SnGe2SiO8 (Cmmm) | DFT-r2SCAN | transverse wave speed cT in a polycrystalline solid: 4.907 km s⁻¹ | θD from elastic constants: 763.7 K
Cu2InMnSe4 (I-42m) | DFT-PBEsol | transverse wave speed cT in a polycrystalline solid: 1.649 km s⁻¹ | θD from elastic constants: 196.8 K
CoNi2In3 (P4/mmm) | DFT-PBEsol | transverse wave speed cT in a polycrystalline solid: 2.280 km s⁻¹ | θD from elastic constants: 310.5 K
AgIn2Au (I4mm) | DFT-PBEsol | transverse wave speed cT in a polycrystalline solid: 1.175 km s⁻¹ | θD from elastic constants: 143.2 K
LaY3PSbBi2 (Pm) | PET-MAD-S 1.6 (machine-learned potential) | transverse wave speed cT in a polycrystalline solid: 2.198 km s⁻¹ | θD from elastic constants: 233.6 K
KNa3H2O2Cl2 (Pm) | DFT-PBEsol | transverse wave speed cT in a polycrystalline solid: 1.963 km s⁻¹ | θD from elastic constants: 258.4 K
Ta3NbAs4 (C2) | PET-OMAD-S (machine-learned potential) | transverse wave speed cT in a polycrystalline solid: 2.766 km s⁻¹ | θD from elastic constants: 356.3 K
TaNbW8Mo2 (Cm) | PET-OMAD-S (machine-learned potential) | transverse wave speed cT in a polycrystalline solid: 2.491 km s⁻¹ | θD from elastic constants: 330.5 K
MnW5Si2 (P-4m2) | DFT-r2SCAN | transverse wave speed cT in a polycrystalline solid: 3.118 km s⁻¹ | θD from elastic constants: 427.1 K
Mg2Cd2Te3S (Pm) | PET-MAD-S 1.6 (machine-learned potential) | transverse wave speed cT in a polycrystalline solid: 1.464 km s⁻¹ | θD from elastic constants: 150.5 K
Cs2PdSe2 (Immm) | DFT-PBEsol | transverse wave speed cT in a polycrystalline solid: 1.397 km s⁻¹ | θD from elastic constants: 148.3 K
BeMgZn2Te4 (P-42m) | MACE-MPA-0 (machine-learned potential) | transverse wave speed cT in a polycrystalline solid: 2.026 km s⁻¹ | θD from elastic constants: 219.6 K
CaY4Se7 (Cm) | DFT-PBEsol | transverse wave speed cT in a polycrystalline solid: 2.427 km s⁻¹ | θD from elastic constants: 274.7 K
GdSc5TeO12 (P1) | MACE-MPA-0 (machine-learned potential) | transverse wave speed cT in a polycrystalline solid: 3.733 km s⁻¹ | θD from elastic constants: 539.0 K
Mg2BeHgZn2TeS5 (P1) | PET-OMAD-S (machine-learned potential) | transverse wave speed cT in a polycrystalline solid: 2.406 km s⁻¹ | θD from elastic constants: 288.5 K
CdSb2 (Pna21) | DFT (LDA) | transverse wave speed cT in a polycrystalline solid: 1.751 km s⁻¹ | θD from elastic constants: 179.7 K